Computed values

formula & space group & system & method & remark & surface energy [J/m²] \\
\hline
Hf2Ni4ZnAl & P-3m1 & (10-10) surface, 3.5 Å film & PET-OMat-S (machine-learned potential) & - & 2.40 \\
FeCo$_4$Ni$_7$ (001) surface & No. 2 & 18.0 Å film & HSE03 & doubtful: it includes the strain energy of another functional's geometry & 1.61 \\
Cu$_3$In (100) surface & No. 139 & 9.5 Å film & BEEF-vdW & doubtful: it includes the strain energy of another functional's geometry & 1.06 \\
Ti$_3$Ru (010) surface & No. 71 & 8.9 Å film & rMS-RPBEl & doubtful: it includes the strain energy of another functional's geometry & 2.12 \\
In$_2$GaTe$_2$Se (100) surface & No. 107 & 4.2 Å film & r2SCAN+D4 & - & 0.27 \\
Co3Ni2Si5 & P4/mmm & (110) surface, 3.9 Å film & PET-OMat-S (machine-learned potential) & - & 0.90 \\
Sc$_3$As$_2$S (010) surface & No. 71 & 10.7 Å film & DFT (LDA) & doubtful: it includes the strain energy of another functional's geometry & 0.85 \\
ReB2-type ruthenium diboride (10$\bar{1}$0) surface & - & 7.5 Å film & r2SCAN+rVV10 & doubtful: it includes the strain energy of another functional's geometry & 2.65 \\
TaW2Mo & Fm-3m & (110) surface, 9.0 Å film & r2SCAN+SOC & - & 3.25 \\
Mn$_2$FeNi (100) surface & No. 119 & 5.2 Å film & SevenNet-l3i5 (machine-learned potential) & - & 2.14 \\
HfCoAl$_2$ (001) surface & No. 63 & 6.6 Å film & HISS & doubtful: it includes the strain energy of another functional's geometry & 2.43 \\
AgCu$_4$ (110) surface & No. 139 & 3.8 Å film & EAM (force field) & - & 1.24 \\
Ga3Al2N2P3 & Cm & (010) surface, 7.1 Å film & DFT-PBEsol & - & 0.89 \\
Heusler TiFe$_2$Al (110) surface & - & 6.1 Å film & DFT-PBEsol & - & 2.74 \\
scandium nickel borocarbide (ScNi$_2$B$_2$C) & No. 139 & (100) surface plane, 10.0 Å film & DFT (LDA) & doubtful: it includes the strain energy of another functional's geometry & 2.73 \\
ordered Hf$_{0.5}$Ti$_{0.5}$Ni (11$\bar{2}$0) surface & No. 166 & 6.2 Å film & HSEsol & doubtful: it includes the strain energy of another functional's geometry & 2.27 \\